Calculated properties

| Formula | Space group | Case | Theory | Remark | Result |
|---|---|---|---|---|---|
| tetragonal (P42/nmc) HfO$_2$:Ag with Ag at a cation-site fraction of 6.25% and compensating V_O at an O-site fraction of 4.69% | - | stress-free, one quasi-random Hf30Ag2O61 cell | r2SCAN+rVV10 | the tetragonal cell is distorted, and is tetragonal only on average | effective coordination of Ag atoms 6.4; average bond length l$_{av}$ of Ag 2.479 Å; effective coordination of Hf atoms 6.6; average bond length l$_{av}$ of Hf 2.128 Å; effective coordination of O atoms 3.4; average bond length l$_{av}$ of O 2.136 Å |
| reaction SiH3CH3* → CH3* + SiH3* on Si-terminated Mo3Si(110) precovered with 7.4 CH3 per nm² | - | 1.35 nm² cell | rev-vdW-DF2 | this method missed its lab check on clean surfaces' barriers; the layer has a lower arrangement that the search missed; the layer rearranges into a higher form than its reference, and a lower one may exist | transition-state energy referenced to the vapour-phase reactant 0.56 eV; ΔE$_a$,app (covered − clean), with gas-phase reference states 1.10 eV |
| InGaZnO4 | P2/m | Si on Ga's site next to a vacancy of In, with its cations ordered, on the In site with 6 O neighbours at a mean 2.19 Å, net spin 2 μB at charge +2 and 1 μB at charge +1 | DD-r2SCAN | the same atoms are lower as another defect; such values missed their lab check | ΔE$_{rel}$ at q = +2, initial geometry q = +1 1.18 eV; HR factor, q = +2, starting at the q = +1 geometry 37; energy of the effective phonon mode at charge +2, 1D configuration coordinate for the +2/+1 transition 28 meV; ΔE$_{rel}$ at q = +1, initial geometry q = +2 1.29 eV; HR factor, q = +1, starting at the q = +2 geometry 36; energy of the effective phonon mode at charge +1, 1D configuration coordinate for the +2/+1 transition 32 meV |
| (101) surface of α-cristobalite SiO$_2$ with 4.9 Q³ silanols/nm² | - | band of the Si-O stretch of OH bonded to Si (mixed with the motion of the slab's own bonds; 2 modes per cell) at the reacting site after the step O-H* + Si(nPr)Cl3 → O-SiCl3* + C3H8, 1.6 nm² cell | rev-vdW-DF2 | the product may have lower forms | mean bond distance of the stretching bonds 1.634 Å |
| a-InGaO (In:Ga = 1:2) | - | O atom (neighbours Ga at 1.80 Å (which has 4 O), In at 2.02 Å (6 O), In at 2.22 Å (7 O)), defect-free, quenched sample 7, 1 eV broadening, energy scale calibrated to ZnO's measured peak | r2SCAN with half a core hole | such values missed their lab check; a learned potential made the glass | leading-edge position of the O K-edge XAS at σ$_{abs}$ = 0.25 Mb 531.79 eV; normalized first moment of the O K-edge XAS spectrum over 528–548 eV 539.03 eV; O K-edge XANES peak energy (peak 1 of 4) 533.3 eV; O K-edge NEXAFS peak energy (2nd peak out of 4) 535.3 eV; energy of the 3rd of 4 peaks in the O K-edge XAS spectrum 541.0 eV; position of the 4th of 4 absorption peaks at the O K edge 546.9 eV |
| amorphous In-Ga-Zn-O (In:Ga:Zn = 3:2:1) | - | Ga atom (bonded to 4 O; 3.54 Å from the defect) at interstitial H (charge -1; as H on metal; nearest metals In at 1.8 Å, Zn at 2.1 Å, Ga at 2.7 Å, Zn at 3.1 Å and Ga at 3.5 Å) | DFT-r2SCAN | such values missed their lab check; a learned potential made the glass; usually not the lowest form at this charge | quadrupole interaction constant C_Q of the ⁷¹Ga nucleus 19.9 MHz; quadrupole asymmetry parameter η 0.35 |
| clean Mo(110) surface | - | band of the rock of CH3 bonded to Si (mixed with the rock of CH3 bonded to Mo and Si; the higher in wavenumber of 2 such; one mode per cell) at the reacting site after the step SiMe3(NMe2) → SiMe3* + NMe2*, 1.1 nm² cell | DFT-PBEsol | not checked against measurements; the product may have lower forms | integrated IR absorption intensity per cell, polarised along the surface normal 0.0 km/mol |
| BN | F$\bar{4}$3m | defect pair of an O-for-N substitution and a C-for-N substitution, charge 0, Cs symmetry, atom: the defect's O, with 4 B as neighbours | DFT-r2SCAN | - | single-atom spring constant k$_{max}$ along the stiffest direction with all other atoms clamped 24.5 eV/Å²; on-site force constant along the intermediate principal axis (all other atoms fixed) 23.3 eV/Å²; on-site IFC (softest axis, other atoms fixed) 20.3 eV/Å² |
| Mo(PF3)6 adsorbed on Si-terminated tetragonal MoSi2(112) precovered with 1.8 PF3 per nm² | - | 1.65 nm² cell | RPBE//rev-vdW-DF2 | the same calculation in rev-vdW-DF2 missed its lab check on clean surfaces; the layer rearranges into a lower form than its reference | ΔE$_{ads}$ (negative for stable adsorption) 0.42 eV; adsorption energy difference from the bare surface (positive if weaker) 0.08 eV |
| Al2O3 on Si(001) | - | O atom (bonded to 3 Al at 1.70 to 1.95 Å; 3.8 Å from the defect's centre; 2.8 Å into the amorphous Al2O3 from the interface) at interstitial H (charge -1; 0.9 Å into the Si from the interface) in a stack | PBEsol ΔSCF on HSE06 geometries | atoms' shifts narrowly missed their lab check; one small model of the interface | O 1s binding energy shift relative to the average inside the defect-free amorphous Al$_2$O$_3$ -0.40 eV; initial-state (IS) core-level shift ΔE$_{IS}$ of O 1s, with the mean binding energy inside the defect-free amorphous Al$_2$O$_3$ taken as zero -0.54 eV; final-state contribution to the O 1s core-level shift relative to the mean line inside defect-free amorphous Al$_2$O$_3$ 0.14 eV |
| a-InZnO (In:Zn = 1:1) | - | In atom (bonded to 6 O; 3.46 Å from the defect) at interstitial H (charge -1; as H on metal; nearest metals In at 1.9 Å, In at 2.0 Å, In at 2.6 Å, In at 3.2 Å and In at 3.5 Å) | HSE06 on r2SCAN geometries | such values missed their lab check, which had only other elements; a learned potential made the glass; usually not the lowest form at this charge | quadrupole coupling constant C_Q of ¹¹⁵In 164 MHz |
| indium-doped, cation-deficient Zn$_{0.67}$Mg$_{0.33}$O, hexagonal BN-like polymorph with planarity enforced, 12.5% dopant and 6.25% compensating vacancies on cation sites | - | stress-free, one quasi-random Zn23Mg16In6O48 cell | r2SCAN+rVV10 | not checked against measurements | total energy relative to the wurtzite structure -8.1 meV per formula unit |
| initially clean TiN(100) with 22.4 O atoms added per nm² | - | recoil ejection of Ti from the surface, kick along the outward normal to the Ti atom, which has 5 Ti-O bonds to the surface and lies 2.15 Å below the highest atom, 0.71 nm² cell at 0 K | r2SCAN molecular dynamics | not checked against measurements; the free atom's calculated spin isn't the real one's | E$_{th}$ for recoil ejection 14.3 eV; recoil-threshold to frozen-atom-removal energy ratio 0.99 |
| the gas-phase ligand exchange Ru(CH3)2Cl2 + Al(CH3)3 → Ru(CH3)3Cl + Al(CH3)2Cl | - | - | PW6B95-D3(BJ)//ωB97X-D3(BJ) | not checked against measurements | relative enthalpy of the triplet transition state for step 2 of 2 at 298 K (separated reactants = 0) -89.7 kJ/mol |
| reaction between surface-bound Ta(NH)Br$_3$ and one hydrogen adatom to give Ta(NH)Br$_2$ and HBr, both adsorbed, on the N-terminated (10$\bar{1}$1) face of epsilon-phase TaN | - | - | harmonic transition-state theory on RPBE//rev-vdW-DF2 | the path's real top is probably higher; only an estimate, as no saddle converged | log₁₀(k$_1$/s⁻¹), forward step, per site with θ = 1 for each adsorbed reactant, T = 200 °C -0.8; log₁₀(k$_1$/s⁻¹), forward step, per site with θ = 1 for each adsorbed reactant, T = 300 °C 1.8; log₁₀(k$_1$/s⁻¹), forward step, per site with θ = 1 for each adsorbed reactant, T = 400 °C 3.6; log10 of the backward rate constant in site⁻¹ s⁻¹ at 300 °C and unit coverages 12.3 |
| reactant complex of the gas-phase reaction MoH2Cp2 + Si(OH)3(Si(OH)3) → MoH(Si(OH)3)Cp2 + SiH(OH)3 | - | singlet; second reactant: a molecular model of an oxygen vacancy, which is an Si-Si bond; surface modeled: silica | ωB97M-V//ωB97X-D3(BJ) | not checked against measurements | enthalpy change from the free reactants at 298 K -53.0 kJ/mol |
| sixfold-coordinated site on ScF$_3$(100) | - | reaction Sc(NMe2)2* + F* + Ga(NMe2)3(g) → Sc(NMe2)3* + GaF(NMe2)2(g) at a top Sc atom (originally bonded to 6 F), 1.62 nm² cell | ωB97M-V//r2SCAN+rVV10 | not checked against measurements; a state may be metastable | ligand uptake energy (negative = exothermic) 1.56 eV |
| rock salt AlN with Li on 16.7% of the cation sites and P on 16.7% of the cation sites | - | stress-free, one quasi-random Al32Li8P8N48 cell | DFT-PBEsol | the same calculation in r2SCAN+rVV10 missed its lab check | total energy relative to the wurtzite structure 105.2 meV per formula unit |
| β-Si$_3$N$_4$(0001) terminated with 6.0 NH$_2$ and 6.0 NH groups per nm² | - | reaction N-W(NtBu)2(NMe2)* + NH3 + NH3 → N-W(NtBu)2(NH2)* + HNMe2 + NH3 (co-reactant's ligand exchange; following N-H* + W(NtBu)2(NMe2)2 → N-W(NtBu)2(NMe2)* + HNMe2; the grafted W is bonded to one NH of the surface), 1.50 nm² cell | r2SCAN+rVV10 | - | ε$_{HOMO}$ of the starting slab relative to the vacuum level -4.32 eV; pre-reaction slab LUMO (vs. vacuum) -0.79 eV; outward dipole moment of the cell at the transition state relative to the unreacted surface 0.11 e Å |
| clean W(110) surface | - | band of the Mo-F stretch of F bonded to Mo and W (mixed with the W-F stretch of F bonded to Mo and W; 2 modes per cell) at the reacting site after the step MoF6 → MoF5* + F*, 1.1 nm² cell | rev-vdW-DF2 | such values missed their lab check in r2SCAN+rVV10; the product may have lower forms | harmonic band position averaged over modes with intensities as weights 457 1/cm |
| theta-Al$_2$O$_3$ | - | defect pair of a Hf-for-Al substitution and a Hf-for-Al substitution, charge +1, spin 1/2, on the Al site with 6 O at a mean 1.93 Å and the Al site with 6 O at a mean 1.93 Å, about Cs symmetry, nucleus: Al with 4 O at 1.74 to 1.78 Å, 3.28 Å from the atom with the most spin, mean of 2 alike | PBEsol on HSE06 geometries | - | net spin within the atom's Voronoi cell 0.002 electrons |
| ordered Ga$_{0.75}$Al$_{0.25}$P | P$\bar{4}$3m | Mn-for-Ga substitution, an ordered alloy | DFT-HSE06 | this method missed its lab check on levels | zero-phonon energy for electron capture at a centre of charge 0 1.88 eV; lattice reorganization energy λ (e⁻ capture, initial q = 0) 0.22 eV; average vibrational quantum for electron capture by a centre of charge 0 35 meV; S (Huang–Rhys, lower bound) for e⁻ capture at q = 0 6.3; classical NMP barrier (e⁻ capture, initial charge state 0) 3.15 eV; photoluminescence peak energy for radiative recombination of a conduction-band electron with the defect in charge state 0 1.66 eV |
| a shorted capacitor of wurtzite Al0.86B0.14N (0001) between N-ended NbN(111) electrodes | - | 8 cation planes thick, ordered alloy with zigzag chains of the rarer cation, rock-salt NbN strained to fit the film, single domain | r2SCAN+rVV10 | not checked against measurements; an electrode reconstructed; an interface reacted | internal electric field along the film normal (positive along the polarization) -5.5 MV/cm |
| atomic H on NiSi$_2$(111), Si termination, precovered by 5.2 H per nm² | - | 1.15 nm² cell | rev-vdW-DF2 | - | Bader charge on the adsorbate (net) -0.60 e; adsorption-induced work function change 0.00 eV; maximum harmonic vibrational wavenumber of the adsorbate 2032 1/cm |
| C monomer on Al(110) | - | - | r2SCAN+rVV10 | this method missed its lab check on barriers | surface migration energy by the hopping mechanism, easiest direction 0.585 eV; adatom migration barrier for hopping in the second most favourable direction 0.701 eV |
| 2×2 adatom structure of clean Ge(111) | - | reaction H2O(g) → OH* + H* (dissociative adsorption; OH goes to the Ge adatom and H to the Ge rest atom) at an adatom and the nearest rest atom (bare Ge and bare Ge), 1.66 nm² cell | HSE06-D3(BJ)//r2SCAN+rVV10 | not checked against measurements | adsorption energy of the reactant before it reacts (negative values mean binding) -0.29 eV; reaction energy from separated reactants to product -0.75 eV |
| amorphous SiO2 with one OH group to six Si (modelled as Si36O75H6) | - | reaction Si-O + H2S → Si-SH + H-O of one molecule with one Si-O bond, at the bond with the lowest transition state found | r2SCAN on r2SCAN+rVV10 geometries | barely checked against measurements; the glass is a bond-switching model; probably about 0.2 eV too low, to judge by coupled cluster on molecules | barrier height from the molecule's lowest-energy configuration adjacent to the bond 1.37 eV |
| initially bare monoclinic ZrO$_2$ ($\bar{1}$11) surface after exchanging 6.8 O nm⁻² for 2 Br apiece | - | removal of one surface atom as ZrBr4(g), 1.33 nm² cell | rev-vdW-DF2//r2SCAN+rVV10 | not checked against measurements; a rebuilt layer, which a real surface needn't reach; an upper bound | removal energy at the easiest site found, with any ligands taken from the surface 0.49 eV |
| fluorinated m-HfO$_2$($\bar{1}$11) at a coverage of 18.3 F atoms nm⁻² | - | Mg atom (bonded to 6 C, and to F of the surface) of intact adsorbed MgCp2, coverage 0.76 per nm² | r2SCAN ΔSCF on r2SCAN+rVV10 geometries | not checked against measurements; the surface is metastable, as it has a lower form; partly dissociated, with a bond stretched by over 18%; a bond of the surface opens | Mg 2p3/2 XPS shift relative to Mg bonded to 10 C in magnesocene vapor 1.10 eV; initial-state part of the Mg 2p3/2 shift (relative to Mg bonded to 10 C in gaseous MgCp2) 1.99 eV; final-state (screening) part of the Mg 2p3/2 shift (relative to Mg bonded to 10 C in gaseous MgCp2) -0.89 eV |
| the reaction SiH2Cl2* → SiHCl2* + H* on Si-terminated PtSi(011) (axes b < a < c) precovered with 15.8 Si per nm² | - | 1.58 nm² cell | RPBE//rev-vdW-DF2 | the surface itself rearranges; the layer rearranges into a higher form than its reference, and a lower one may exist; the layer rearranges into a lower form than its reference; an adsorbed state may be short-lived; the search may have missed a lower arrangement of the layer | reverse reaction barrier with respect to separately adsorbed products 1.74 eV |
| (CH$_3$)$_3$CNH$_2$* + O* → CH$_3$C(CH$_2$)(CH$_3$)NH$_2$* + OH* on Ru(0001) (9.8 O/nm² precoverage) | - | 1.02 nm² cell | harmonic transition-state theory on rev-vdW-DF2 | this method missed its lab check on clean surfaces' barriers; may be too fast, as any rise to the separated fragments isn't counted | log₁₀(k$_1$/s⁻¹), forward step, per site with θ = 1 for each adsorbed reactant, T = 200 °C -4.4; log₁₀(k$_1$/s⁻¹), forward step, per site with θ = 1 for each adsorbed reactant, T = 300 °C -1.5; log₁₀(k$_1$/s⁻¹), forward step, per site with θ = 1 for each adsorbed reactant, T = 400 °C 0.6 |
| rhombohedral AlLaO$_3$ | - | defect pair of a F-for-O substitution and a Ca-for-La substitution, in its lowest form at each charge | DFT-HSE06 | rough, as the host's stress is far from linear; depends on the cell's size; not checked against measurements | defect relaxation volume in charge state +1 at E$_F$ = E$_{VBM}$ -0.9 Å³; relaxation volume in charge state +1 with the Fermi level at the conduction band minimum -2.3 Å³ |